a bilayer of α-In2Se3-type In2Te3 (fourfold side down) on α-In2Se3-type In2Te3 (fourfold side up) in AcBbA BaAcB stacking, sites lettered from the bottom, anions in capitals by optB86b-vdW (remark: not checked against measurements) => wavenumber of the rigid-layer shear mode 10.1 1/cm, layer-breathing mode (LBM) frequency for rigid layers 18.7 1/cm